{"compound": "hexagonal AlGe2N3", "space_group": "#187", "method": "r2SCAN", "theoretical density [g/cc]": 3.74, "E_compound − E_competing phases [meV atom⁻¹]": 346, "atomization energy per atom [eV atom⁻¹]": 4.58}
{"compound": "rhombohedral BeFeS2", "space_group": "#160", "method": "r2SCAN", "theoretical density [g/cc]": 3.24, "E_compound − E_competing phases [meV atom⁻¹]": 84, "atomization energy per atom [eV atom⁻¹]": 4.39}
{"compound": "monoclinic K2CoO3", "space_group": "#11", "method": "r2SCAN", "theoretical density [g/cc]": 2.98, "E_compound − E_competing phases [meV atom⁻¹]": 19, "atomization energy per atom [eV atom⁻¹]": 3.97}
{"compound": "orthorhombic LiO2", "space_group": "#61", "method": "r2SCAN", "theoretical density [g/cc]": 2.25, "E_compound − E_competing phases [meV atom⁻¹]": 80, "atomization energy per atom [eV atom⁻¹]": 3.35}
{"compound": "rhombohedral Gd3TiO6", "space_group": "#146", "method": "r2SCAN+U", "theoretical density [g/cc]": 7.35, "E_compound − E_competing phases [meV atom⁻¹]": 102}
{"compound": "tetragonal PaMn2Ga2", "space_group": "#139", "method": "r2SCAN", "theoretical density [g/cc]": 8.84, "E_compound − E_competing phases [meV atom⁻¹]": 18, "atomization energy per atom [eV atom⁻¹]": 3.98, "DOS at EF [per eV per atom]": 1.03}
{"compound": "monoclinic Zr2PtGe", "space_group": "#11", "method": "r2SCAN", "theoretical density [g/cc]": 9.62, "E_compound − E_competing phases [meV atom⁻¹]": 54, "atomization energy per atom [eV atom⁻¹]": 6.24, "DOS at EF [per eV per atom]": 0.66}
{"compound": "rhombohedral Ti3AlP4", "space_group": "#166", "method": "r2SCAN+rVV10", "theoretical density [g/cc]": 3.88, "E_compound − E_competing phases [meV atom⁻¹]": 168, "atomization energy per atom [eV atom⁻¹]": 5.10, "DOS at EF [per eV per atom]": 0.39}
{"compound": "monoclinic Mo(NH3)F6", "space_group": "#8", "method": "r2SCAN+rVV10", "theoretical density [g/cc]": 3.23, "E_compound − E_competing phases [meV atom⁻¹]": 37, "atomization energy per atom [eV atom⁻¹]": 4.02}
{"compound": "rhombohedral YCuO3", "space_group": "#167", "method": "r2SCAN+U", "theoretical density [g/cc]": 6.24, "E_compound − E_competing phases [meV atom⁻¹]": 113}
{"compound": "tetragonal Ba3FeTiN4", "space_group": "#111", "method": "r2SCAN", "theoretical density [g/cc]": 4.67, "E_compound − E_competing phases [meV atom⁻¹]": 287, "atomization energy per atom [eV atom⁻¹]": 4.62, "DOS at EF [per eV per atom]": 0.14}
{"compound": "hexagonal LiCaP", "space_group": "#194", "method": "r2SCAN", "theoretical density [g/cc]": 2.24, "E_compound − E_competing phases [meV atom⁻¹]": 27, "atomization energy per atom [eV atom⁻¹]": 3.53}
{"compound": "tetragonal Mg3Mn2O5", "space_group": "#139", "method": "r2SCAN+U", "theoretical density [g/cc]": 4.35, "E_compound − E_competing phases [meV atom⁻¹]": 23}
{"compound": "tetragonal MnScN2", "space_group": "#129", "method": "r2SCAN", "theoretical density [g/cc]": 5.13, "E_compound − E_competing phases [meV atom⁻¹]": 23, "atomization energy per atom [eV atom⁻¹]": 5.57, "DOS at EF [per eV per atom]": 0.14}
{"compound": "ThFe2SnC", "space_group": "Cmcm", "method": "r2SCAN", "theoretical density [g/cc]": 9.16, "E_compound − E_competing phases [meV atom⁻¹]": 108, "atomization energy per atom [eV atom⁻¹]": 5.41, "DOS at EF [per eV per atom]": 0.20}
{"compound": "rhombohedral Co3Cu5", "space_group": "#166", "method": "r2SCAN", "theoretical density [g/cc]": 9.10, "E_compound − E_competing phases [meV atom⁻¹]": 97, "atomization energy per atom [eV atom⁻¹]": 4.11, "DOS at EF [per eV per atom]": 0.50}
{"compound": "monoclinic ordered Ge0.5Si0.5Se2", "space_group": "#7", "method": "r2SCAN+rVV10", "theoretical density [g/cc]": 4.43, "E_compound − E_competing phases [meV atom⁻¹]": 25, "atomization energy per atom [eV atom⁻¹]": 3.66}
{"compound": "monoclinic CdGa2O2", "space_group": "#14", "method": "r2SCAN+rVV10", "theoretical density [g/cc]": 6.00, "E_compound − E_competing phases [meV atom⁻¹]": 23, "atomization energy per atom [eV atom⁻¹]": 4.03, "DOS at EF [per eV per atom]": 0.07}
{"compound": "orthorhombic CsNa2YBi2", "space_group": "#26", "method": "r2SCAN", "theoretical density [g/cc]": 4.91, "E_compound − E_competing phases [meV atom⁻¹]": 56, "atomization energy per atom [eV atom⁻¹]": 2.61}
{"compound": "orthorhombic K3CoSn4", "space_group": "#59", "method": "r2SCAN", "theoretical density [g/cc]": 3.80, "E_compound − E_competing phases [meV atom⁻¹]": 123, "atomization energy per atom [eV atom⁻¹]": 2.70}
{"compound": "tetragonal Sc2Ge", "space_group": "#129", "method": "r2SCAN", "theoretical density [g/cc]": 4.36, "E_compound − E_competing phases [meV atom⁻¹]": 57, "atomization energy per atom [eV atom⁻¹]": 4.74, "DOS at EF [per eV per atom]": 0.55}
{"compound": "Ni4Sb3Te2", "space_group": "P63/mmc", "method": "r2SCAN", "theoretical density [g/cc]": 8.00, "E_compound − E_competing phases [meV atom⁻¹]": 4, "atomization energy per atom [eV atom⁻¹]": 3.68, "DOS at EF [per eV per atom]": 0.41}
{"compound": "Nb15Fe16Sb16", "space_group": "I-43m", "method": "r2SCAN", "theoretical density [g/cc]": 8.42, "E_compound − E_competing phases [meV atom⁻¹]": 47, "atomization energy per atom [eV atom⁻¹]": 4.71, "DOS at EF [per eV per atom]": 0.24}
{"compound": "orthorhombic Fe3CoB3", "space_group": "#62", "method": "r2SCAN", "theoretical density [g/cc]": 7.17, "E_compound − E_competing phases [meV atom⁻¹]": 52, "atomization energy per atom [eV atom⁻¹]": 5.54, "DOS at EF [per eV per atom]": 0.36}